Task: estimate the r2SCAN+SOC result for a cubic RuPtZnAl(110) slab [No. 216] (17.0 Å film) (remark: doubtful).
Answer: density of states N(E) averaged over approximately E_F ± 0.2 eV 0.450 states/eV per atom

Task: estimate the DFT (LDA) result for a two-dimensional structure of monoclinic CaSb₂F₁₂ [No. 5] (1 layer).
Answer: conduction-band effective mass 0.97 m_0

Q: What does r2SCAN+rVV10 give for orthorhombic MnRe₅Cd₂Ge₄ [No. 65] (remark: not the ground state)?
A: The volume per atom is 18 Å³ per atom.

Task: estimate the DFT-HSE06 result for hexagonal Sr₇H₁₂Br₂ [No. 174].
Answer: theoretical largest E_g near the Fermi energy 4.787 eV and theoretical energy gap between occupied and unoccupied states 4.787 eV

Task: estimate the r2SCAN+rVV10 result for a two-dimensional structure of CdI2-type CoBr₂ (2 layers).
Answer: magnetic moment per atom 1.0 Bohr magnetons per atom

Task: estimate the DFT-PBEsol result for tetragonal Cs₄TlCl₅ [No. 79].
Answer: K_0 15 GPa

Q: What does r2SCAN+D3(BJ) give for a tungsten substitutional on magnesium (WMg) in CaTi2O4-type MgAl₂O₄ (1 in 6)?
A: The total magnetization of the cell is 2 Bohr magnetons and the largest local spin magnetic moment μ_spin is 1.099 Bohr magnetons.

Q: What does DFT-PBEsol give for Hf2CSi [P63/mmc]?
A: The density of states N(E) averaged over approximately E_F ± 0.2 eV is 0.311 states/eV per atom, the Hill-averaged shear modulus G_H is 115.6 GPa, the isotropic Young's modulus in the Voigt–Reuss–Hill (VRH) scheme is 283.7 GPa, the second-order elastic constant C11 is 303.7 GPa, the second-order elastic constant C12 is 85.13 GPa and the second-order elastic constant C13 is 118.0 GPa.

Q: What does r2SCAN+D3(BJ)-ATM give for a germanium substitutional on nitrogen (GeN) (site 1 of 2) in orthorhombic AgC₄N₃ [No. 46] (1 in 12)?
A: The total magnetization of the cell is 1 Bohr magnetons and the largest local spin magnetic moment μ_spin is 0.069 Bohr magnetons.

Q: What does DFT-PBEsol give for a thin film exposing the (001) face of Au₃Ag₄ (about 12 Å thick, with Hg for the outermost Ag)?
A: The mean nearest-neighbour (NN) spacing is 2.756 Å, the separation of the outermost nuclei along the surface normal is 11.34 Å and the first-neighbor distance from a substitutional site to the film's host atoms is 2.916 Å.

Task: estimate the DFT-PBEsol result for tetragonal MgCd₂Hg₂S₅ [No. 119].
Answer: conduction-band effective mass 0.09 m_0

Task: estimate the DFT-PBEsol result for a gold substitutional on rhodium (AuRh) in cubic RhCo₃ [No. 221] (1 in 8).
Answer: density of states N(E) averaged over approximately E_F ± 0.4 eV 1.337 states/eV per atom, electron spin polarization in an energy window around E_F -37.77 % and largest local spin magnetic moment μ_spin 1.735 Bohr magnetons